formula, symmetry, functional, enthalpy of formation [eV per atom]
Y2MnFe2, Pmmn, r2SCAN meta-GGA, 0.09
monoclinic Rb2PaBr4Cl2, C2/m, r2SCAN+rVV10, -2.05
monoclinic U2Pu3O10, C2/m, r2SCAN+U, -3.65
rhombohedral Na4La3CeSe8, R-3m, r2SCAN+rVV10, -2.00
monoclinic Rb2NaNpCl6, P2_1/c, r2SCAN+rVV10, -2.37
tetragonal Sc2ZrAs2, P4/mbm, r2SCAN meta-GGA, -1.22
tetragonal Cu2CrSe4, P-42m, r2SCAN+rVV10, -0.29
monoclinic EuTiV2O8, C2, r2SCAN meta-GGA, -2.96
tetragonal CrRh2Cu, P4/mmm, r2SCAN meta-GGA, -0.06
rhombohedral ScCoRh2Ga4, R-3m, r2SCAN meta-GGA, -0.56
monoclinic Sc2Cr2Si2C, C2/m, r2SCAN meta-GGA, -0.55
Cs4HgSb2, R-3m, r2SCAN+rVV10, -0.59